Simulation summary

Formula; Space group; System; Functional; Remark; Result
CH3CHCHNCH3 adsorbed on θ-CuAl2(101) (Al/Cu-terminated); -; -; RPBE//rev-vdW-DF2; the same calculation in rev-vdW-DF2 missed its lab check; formation energy E_f with respect to gaseous CH4, NH3 and H2 4.67 eV
gas-phase dissociative ionization e⁻ + MgCp(iPr) → MgCp + iPr⁺ + 2 e⁻; -; -; PBE0-D3(BJ)//ωB97X-D3(BJ); not checked against measurements; thermodynamic energy threshold E_thr at 0 K 9.39 eV
bare a-Al2O3; -; "C atom (in C2H5Zn; bonded to 3 H and C) of reacted ZnEt2 (split into C2H5Zn (on O) and C2H5 (on Al)), adsorbate coverage of 0.90 per nm²"; HSE06 ΔSCF on r2SCAN+rVV10 geometries; "not checked against measurements; one small patch, and a learned potential made the glass; other products may be lower"; C 1s binding energy shift vs. C bonded to 3 H and C in gas-phase DEZ -0.23 eV
amorphous In-Ga-Zn-O (In:Ga:Zn = 4:1:1); -; "O atom (neighbours Ga at 1.88 Å (which has 4 O), Ga at 1.96 Å (4 O), Zn at 2.15 Å (3 O), In at 2.16 Å (5 O); 2.33 Å from the defect) at an O vacancy (charge 0; the missing O was bonded to 2 In, 1 Ga and 1 Zn; nearest metals Zn at 1.7 Å, Ga at 2.0 Å, In at 2.4 Å, In at 2.6 Å and Ga at 3.2 Å)"; r2SCAN ΔSCF; "not checked against measurements; a learned potential made the glass"; XPS chemical shift ΔEb of the O 1s level relative to its mean in the defect-free film 1.24 eV
Zn4SeS3; No. 215; Au on the Zn site, ordered alloy; r2SCAN with HSE06 band edges + a polaron self-interaction correction; this method missed its lab check on levels; "E_ZPL (electron capture, initial charge 0) 1.84 eV; lattice reorganization energy λ (e⁻ capture, initial q = 0) 0.25 eV; average vibrational quantum for electron capture by a centre of charge 0 27 meV; Huang–Rhys factor S (lower bound, electron capture, q = 0) 9.3; classical barrier for electron capture by multiphonon emission at a center of charge 0 2.56 eV; FWHM at 300 K of the luminescence from electron capture by a centre of charge 0 0.28 eV"
anosovite-type Ta3N5; -; Ag on the Ta site, 8f Wyckoff site, 6 N neighbours, mean distance 2.09 Å; HSE; "a charge may not be stable; a further charge may be stable"; highest stable charge state 4 e
SiBrN(CH3)2(ads) on TiSi2(021) (C49 structure, Si termination, a < c < b); -; -; rev-vdW-DF2; this method missed its lab check; formation energy relative to CH4(g), NH3(g), SiH4(g), HBr(g) and H2(g) -0.53 eV
(V_O + 2H) defect near the interface of Al2O3 with the Al0.25Ga0.75N(0001) substrate; -; 0.8 Å inside the a-Al2O3 layer, measured from interface 1 with the Ga-face (0001) of Al0.25Ga0.75N; HSE; one site in one model; M_tot (spin) for charge state +2 0.00 μ_B